First-principles data

formula & symmetry & case & functional & remark & calculated band gap E_g [eV] & measured \\
\hline
chalcopyrite AgGaS2 & I-42d & -0.75% uniaxial strain along [001] & DD-r²SCANH & - & 2.64 & unstrained AgGaS2 (chalcopyrite, I-42d): band gap 2.73 eV (300 K) \\
In2Ni3Se2 shandite & - & - & HSE06 & - & 0.00 & - \\
As2Ga4SeSn & I-42m & - & vdW-DF-cx & doubtful: the gap is so narrow that the bands may be crossed or inverted & 0.02 & - \\
Ag3Au2 & C2/m & - & rVV10 & - & 0.00 & - \\
IrPtVW & Pmmm & - & r²SCAN & - & 0.00 & - \\
IrNi3 & Pm-3m & - & PBEsol & - & 0.00 & - \\
wurtzite CdSe & P6_3mc & +2% biaxial strain parallel to (10-10) & r²SCAN & - & 0.93 & unstrained CdSe (P63mc): band gap 1.7 eV (bulk) \\
Ge2N2O & Cmc21 & -2% uniaxial strain along [010] & HSE06 & - & 4.43 & - \\
Ir2ZnZr & Fm-3m & constrained to the ZrCu2Zn lattice & LDA & - & 0.00 & - \\
MgO3Ti & Cmcm & constrained to the MgGeO3 lattice & TASK & - & 2.62 & unstrained MgO3Ti (R-3): band gap 3.7 eV (298 K) \\
Al4Nb5TiW2 & I4mm & +1.2% shear, axes [110] and [001] & HSE06 & - & 0.00 & - \\
ScW4Zr & F-43m & -2.25% biaxial strain parallel to (111), zero out-of-plane strain & HSE06 & - & 0.00 & - \\